Computed values

Formula & Space group & Theory & Result \\
\hline
Ba2ErInS5 & Cmc21 & r2SCAN+rVV10 shifted to the HSE06 gap & zero-frequency electronic refractive index 2.31; ε$_∞$ 5.34; refractive index n (λ = 589 nm) 2.43; long-wavelength Δn 0.040; double refraction for 589 nm light 0.051; V$_d$ 13 \\
rubidium pentahydrogen diphosphate & C2/c, monoclinic & r2SCAN shifted to the HSE06 gap & zero-frequency electronic refractive index 1.50; ε$_∞$ 2.25; refractive index n (λ = 589 nm) 1.51; long-wavelength Δn 0.055; double refraction for 589 nm light 0.056; V$_d$ 89 \\
K$_4$Na$_2$Si$_6$O$_{15}$ & C2/c, monoclinic & r2SCAN shifted to the HSE06 gap & zero-frequency electronic refractive index 1.51; ε$_∞$ 2.28; refractive index n (λ = 589 nm) 1.52; long-wavelength Δn 0.017; double refraction for 589 nm light 0.017; V$_d$ 71 \\
Tl$_2$HfF$_6$ & P-3m1, trigonal & r2SCAN shifted to the HSE06 gap & zero-frequency electronic refractive index 1.74; ε$_∞$ 3.01; refractive index n (λ = 589 nm) 1.76; long-wavelength Δn 0.029; double refraction for 589 nm light 0.032; V$_d$ 40 \\
lithium titanium pyrophosphate & P2$_1$, monoclinic & r2SCAN+U shifted to the HSE06 gap & zero-frequency electronic refractive index 1.64; ε$_∞$ 2.70; refractive index n (λ = 589 nm) 1.66; long-wavelength Δn 0.029; double refraction for 589 nm light 0.032; V$_d$ 49 \\
Tl$_2$PaU$_2$Se$_6$ & C2/m, monoclinic & r2SCAN+rVV10 shifted to the HSE06 gap & zero-frequency electronic refractive index 3.08; ε$_∞$ 9.46; refractive index n (λ = 589 nm) 2.38; long-wavelength Δn 0.729; double refraction for 589 nm light 0.607; direct absorption onset at α = 1 μm⁻¹ 1.16 eV \\
C7H7CaNO6 & C2/c & r2SCAN+rVV10 shifted to the HSE06 gap & zero-frequency electronic refractive index 1.68; ε$_∞$ 2.81; refractive index n (λ = 589 nm) 1.71; long-wavelength Δn 0.310; double refraction for 589 nm light 0.339; V$_d$ 29 \\
LaZr$_9$O$_{20}$ & P1, triclinic & r2SCAN shifted to the HSE06 gap & zero-frequency electronic refractive index 2.18; ε$_∞$ 4.74; refractive index n (λ = 589 nm) 2.28; long-wavelength Δn 0.170; double refraction for 589 nm light 0.288; direct absorption onset at α = 1 μm⁻¹ 2.37 eV \\